compound & space group & functional & result \\
\hline
Li$_3$AgBr$_4$ & Pmn2$_1$ & r²SCAN+rVV10 & distance between the nearest lithium and bromine atoms 2.50 Å; distance between the nearest silver and bromine atoms 2.69 Å \\
La$_2$Ag$_5$Ga$_3$ & Ibam & DFT-r2SCAN & distance between the nearest silver and gallium atoms 2.55 Å; distance between the nearest lanthanum and silver atoms 3.24 Å \\
RbK4Ag3F12 & Im-3 & DFT-r2SCAN & distance between the nearest silver and fluorine atoms 2.02 Å; distance between the nearest potassium and fluorine atoms 2.57 Å; distance between the nearest rubidium and fluorine atoms 3.35 Å \\
Ni$_5$GaAl$_2$ & I4/mmm & DFT-r2SCAN & distance between the nearest nickel and aluminum atoms 2.42 Å; distance between the nearest nickel and gallium atoms 2.46 Å; d$_{NN}$(Ni–Ni) 2.46 Å \\
Ca$_3$Au$_9$Sb$_2$ & Immm & DFT-r2SCAN & d$_{NN}$(Au–Au) 2.66 Å; distance between the nearest gold and antimony atoms 2.79 Å; distance between the nearest calcium and gold atoms 3.16 Å \\
Pt$_4$AgAu$_4$ & I4/mmm & DFT-r2SCAN & d$_{NN}$(Pt–Pt) 2.79 Å; d$_{NN}$(Au–Au) 2.83 Å; distance between the nearest silver and gold atoms 2.84 Å \\
KAgSnBr$_6$ & P$\bar{3}$1c & r²SCAN+rVV10 & distance between the nearest tin and bromine atoms 2.63 Å; distance between the nearest silver and bromine atoms 2.85 Å; distance between the nearest potassium and bromine atoms 3.21 Å \\
Ca$_2$AuAl$_7$ & P4mm & DFT-r2SCAN & distance between the nearest gold and aluminum atoms 2.50 Å; d$_{NN}$(Al–Al) 2.57 Å; distance between the nearest calcium and aluminum atoms 3.23 Å; distance between the nearest calcium and gold atoms 3.23 Å \\
La$_3$RuAl$_3$Ge$_2$ & P$\bar{6}$2m & DFT-r2SCAN & distance between the nearest ruthenium and aluminum atoms 2.72 Å; distance between the nearest aluminum and germanium atoms 2.94 Å; distance between the nearest lanthanum and ruthenium atoms 2.96 Å \\
Sc2RuC2 & P4/mbm & DFT-r2SCAN & d$_{NN}$(C–C) 1.61 Å; distance between the nearest ruthenium and carbon atoms 2.39 Å; distance between the nearest scandium and carbon atoms 2.40 Å \\
CaZnOSe & P6$_3$mc & DFT-r2SCAN & distance between the nearest zinc and oxygen atoms 1.90 Å; distance between the nearest calcium and oxygen atoms 2.31 Å; distance between the nearest zinc and selenium atoms 2.45 Å \\
SrMgAg & P$\bar{6}$2m & DFT-r2SCAN & distance between the nearest magnesium and silver atoms 2.94 Å; distance between the nearest strontium and silver atoms 3.31 Å \\
BaEuCu$_2$S$_2$F$_2$ & P4mm & DFT-r2SCAN & distance between the nearest copper and sulfur atoms 2.40 Å; distance between the nearest europium and fluorine atoms 2.47 Å; distance between the nearest barium and fluorine atoms 2.61 Å \\
YAg$_7$Zn$_5$ & Imm2 & DFT-r2SCAN & d$_{NN}$(Zn–Zn) 2.56 Å; distance between the nearest silver and zinc atoms 2.66 Å; d$_{NN}$(Ag–Ag) 2.80 Å; distance between the nearest yttrium and silver atoms 3.20 Å \\
Sr$_2$MgAg$_3$Bi$_4$ & P$\bar{4}$m2 & r²SCAN+rVV10 & distance between the nearest silver and bismuth atoms 2.75 Å; distance between the nearest magnesium and bismuth atoms 2.95 Å; distance between the nearest strontium and silver atoms 3.63 Å \\
AgZn$_7$Ga$_4$ & P$\bar{3}$m1 & DFT-r2SCAN & d$_{NN}$(Zn–Zn) 2.62 Å; distance between the nearest zinc and gallium atoms 2.68 Å; distance between the nearest silver and zinc atoms 2.73 Å \\